Calculated properties

[PBE0-D3(BJ)//ωB97X-D3(BJ)] gas-phase dissociative ionization e⁻ + RhCp(C2H4) → Rh(C2H4) + Cp⁺ + 2 e⁻ (remark: not checked against measurements): 0 K thermochemical threshold energy = 11.38 eV
[ωB97M-V//ωB97X-D3(BJ)] the gas-phase dissociative ionization e⁻ + W(O)H2 → WH2⁺ (rearranged) + O + 2 e⁻ (remark: not checked against measurements): 0 K thermochemical threshold energy = 15.85 eV
[ωB97M-V//ωB97X-D3(BJ)] the gas-phase dissociative ionization e⁻ + ZnMeI → ZnMe + I⁺ + 2 e⁻ (remark: not checked against measurements): 0 K thermochemical threshold energy = 13.74 eV
[PBE0-D3(BJ)//ωB97X-D3(BJ)] gas-phase dissociative ionization e⁻ + Ga(NEt2)3 → Ga(NEt2)2 + NEt2⁺ (rearranged) + 2 e⁻ (remark: not checked against measurements): 0 K thermochemical threshold energy = 8.15 eV
[CCSD(T)//ωB97X-D3(BJ)] the gas-phase dissociative ionization e⁻ + GaCl2(OSiH3) → GaCl(OSiH3)⁺ + Cl + 2 e⁻ (remark: not checked against measurements): 0 K thermochemical threshold energy = 12.03 eV
[CCSD(T)//ωB97X-D3(BJ)] gas-phase DEA channel Ta(OH)4 + e⁻ → Ta(OH)3⁻ + OH (remark: not checked against measurements): 0 K thermochemical threshold energy = 4.30 eV
[ωB97M-V//ωB97X-D3(BJ)] electron-impact ion-pair formation from gas-phase SnCl2(NH2) giving SnCl(NH2)⁺ and Cl⁻ (remark: not checked against measurements): 0 K thermochemical threshold energy = 7.38 eV
[ωB97M-V//ωB97X-D3(BJ)] the gas-phase dissociative electron attachment e⁻ + MoMe(CO)3 → Mo(CO)3⁻ + CH3 (remark: not checked against measurements; unsure, as CCSD(T) disagrees): 0 K thermochemical threshold energy = 0.68 eV
[PBE0-D3(BJ)//ωB97X-D3(BJ)] the gas-phase dissociative ionization e⁻ + RhHCl2 → RhCl2⁺ + H + 2 e⁻ (remark: not checked against measurements; a ground state's spin is unsure): 0 K thermochemical threshold energy = 12.26 eV
[CCSD(T)//ωB97X-D3(BJ)] gas-phase dissociative electron attachment e⁻ + BMe2Et → BMeEt⁻ + CH3 (remark: not checked against measurements): 0 K thermochemical threshold energy = 4.13 eV
[B2GP-PLYP-D3(BJ)//ωB97X-D3(BJ)] gas-phase ion-pair formation e⁻ + MoCl2(PMe3)2 → MoCl(PMe3)2⁺ + Cl⁻ + e⁻ (remark: not checked against measurements; a ground state's spin is unsure): 0 K thermochemical threshold energy = 6.25 eV
[PBE0-D3(BJ)//ωB97X-D3(BJ)] the gas-phase dissociative ionization e⁻ + WF5Cl → WF4Cl⁺ + F + 2 e⁻ (remark: not checked against measurements): 0 K thermochemical threshold energy = 13.40 eV
[CCSD(T)//ωB97X-D3(BJ)] I-atom loss on electron ionization of gaseous CFI (products: CF⁺ + I + 2 e⁻): 0 K thermochemical threshold energy = 10.97 eV
[r2SCAN-D4//ωB97X-D3(BJ)] SbO⁻ + O dissociation channel of electron attachment to an isolated SbO2 molecule (remark: not checked against measurements): 0 K thermochemical threshold energy = 1.62 eV
[PBE0-D3(BJ)//ωB97X-D3(BJ)] gas-phase dissociative ionization e⁻ + HfCp2Me2 → HfCp2Me⁺ + CH3 + 2 e⁻ (remark: not checked against measurements): 0 K thermochemical threshold energy = 8.39 eV
[B2GP-PLYP-D3(BJ)//ωB97X-D3(BJ)] gas-phase dissociative attachment (e + YI2(OH) → OH⁻ + YI2) (remark: not checked against measurements): 0 K thermochemical threshold energy = 3.75 eV